First-principles data

When a (131) slab of Ag3SnGe3SiP6 in Fmm2 is calculated with r²SCAN+rVV10 (remark: may be polar), the surface energy per unit area is 1.0 J/m2. When Sr3Bi4O9 in Cc (temperature: 300) is calculated with r²SCAN, the lattice thermal conductivity κ_L in the c direction at 300 K from the phonon BTE with the r2SCAN functional is 0.90 W/(m·K). We ran r²SCAN on CrPt2 in Immm and found that its G is 95 GPa and its elastic modulus (E) is 249 GPa. We ran r²SCAN with independent particles and HSE06's gap, at long wavelengths on LiSiSe in P-3m1 and found that its static birefringence Δn (IPA) is 0.073 and its long-wavelength refractive index (IPA) is 2.66. When CuHg2ScTe4 in I-42m is calculated with a learned potential, on a structure that the potential relaxed and DFT didn't, the V_MLIP (MLIP-relaxed geometry, not DFT-relaxed) is 31.69 Å3/atom, the E_f (MLIP energy and geometry, not DFT-relaxed) is -0.461 eV per atom and the MLIP energy above competing phases (MLIP-relaxed structure, no DFT relaxation) is 104 meV/atom. We ran r²SCANh on ordered Cd0.5Zn0.5SiAs2 in I-4 and found that its calculated electronic band gap is 1.8 eV. We ran r²SCAN's bands fitted to HSE06's (with spin-orbit coupling) on Ag2PdO2 in Immm (temperature: 300, bands: hse06, carriers: electrons, doping: 19) and found that its SOC-included HSE06 gap of the input bands is 1.10 eV. When Be3TeSe2 in Cmc21 (temperature: 300) is calculated with r²SCAN+rVV10, the lattice thermal conductivity κ_L in the c direction at 300 K from the phonon BTE with the r2SCAN functional is 44.53 W/(m·K). When Mo2O3F in P21 is calculated with r²SCAN, the mean atomic volume is 12 Å3/atom. When KNbSe2 in P63/mmc is calculated with G0W0@r²SCAN, the electron complexity factor (G0W0) is 7.9, the G₀W₀ conduction-band effective mass in the light-mass direction is 0.55 m₀, the G₀W₀ conduction-band effective mass in the heavy-mass direction is 1.17 m₀, the assured G₀W₀ conduction-band complexity factor is 7.7 and the assured conduction-band density of states effective mass in the G0W0 approximation is 3.34 m₀. When YTiRuO6 in P2/c is calculated with HSE, the calculated electronic band gap is 2.7 eV. When the (10-14) surface of AgScTe2 in R-3m is calculated with r²SCAN, the surface energy per unit area is 0.2 J/m2. We ran r²SCAN on Hg3V2O6 in P21/c and found that its theoretical density is 7.68 g cm⁻³, its signed distance to the hull of all other phases (positive above) is 3 meV/atom and its cohesive energy E_c is 4.23 eV per atom. When Hf2CoCuSn2 in P-4m2 is calculated with r²SCAN, the magnetic moment per atom is 0.0 Bohr magnetons per atom. We ran r²SCAN+rVV10 on a (13-41) slab of nitrogen oxide trifluoride in R3m and found that its surface energy per unit area is 0.1 J/m2. We ran r²SCAN on ordered MgSiAs1.5P0.5 in C2 and found that its ε_inf is 8.46, its wavenumber of the lowest optical phonon at the Γ point is 93 1/cm, its maximum zone-center phonon frequency with LO-TO splitting is 475 1/cm and its mean infrared-active phonon frequency is 327 1/cm. When Ir2Te5 in P-1 is calculated with r²SCAN+rVV10, the mean atomic volume is 24 Å3/atom. When Li2CuTaSe4 in P-42m is calculated with HSE, the calculated electronic band gap is 2.9 eV. When BeAlAsTe in R3m (bands: hse06, direction: fastest, kelvin: 300, field: 100, length: 50) is calculated with ensemble Monte Carlo (on r²SCAN's valleys corrected by HSE06), the maximum of the electron velocity–field curve is 1.16 10⁷ cm/s, the electric field to reach 90% of the maximum electron drift velocity is 80 kV/cm, the percentage fall in electron velocity from its maximum on doubling the field is 10 %, the electron v_d (100 kV/cm) is 1.11 10⁷ cm/s, the ensemble-averaged electron energy at a field strength of 100 kV/cm is 0.116 eV and the average electron transit velocity for the first 50 nm traveled in a 100 kV/cm field is 1.13 10⁷ cm/s. When ScTaIr2BiSb in I-4 is calculated with r²SCAN with the gap of HSE06, with independent particles, the film k at 365 nm is 2.86 and the real part of the film's complex refractive index at 365 nm is 4.21. When Ru2Al4Si in Pnma is calculated with r²SCAN, the bulk modulus B is 147 GPa. We ran r²SCAN+rVV10 on ReAsS in Pmn21 and found that its G is 135 GPa and its elastic modulus (E) is 322 GPa. When ordered AgIn0.5Ga0.5Te2 in I-4 (temperature: 300) is calculated with derived from AMSET without the carriers' screening of phonons (r²SCAN's bands fitted to HSE06's, with spin-orbit coupling), and from the phonons' Boltzmann equation (r²SCAN), the peak p-type ZT at 600 K with the lattice thermal conductivity scaled from 300 K is 0.82. When orthorhombic barium orthosilicate in Pnma (temperature: 300) is calculated with Boltzmann equation in PET-MAD, on a structure that the potential relaxed and DFT didn't, the coherence fraction κ_C/κ_L at 300 K (MLIP, BTE) is 36.58 %, the 4-phonon scattering normalised by total scattering for heat-transporting modes at 300 K (phonon Boltzmann equation, MLFF) is 18.6 %, the MFP below which phonons contribute 50% of κ_lat at 300 K (ML potential, BTE) is 1.9 nm, the 300 K lattice thermal conductivity (LTC) along a from the Peierls–Boltzmann equation using a machine-learned potential is 1.11 W/(m·K), the lattice thermal conductivity along the b axis at 300 K from the Boltzmann transport equation with a machine-learning potential is 1.01 W/(m·K) and the κ_L along c at 300 K (MLIP-BTE) is 0.72 W/(m·K).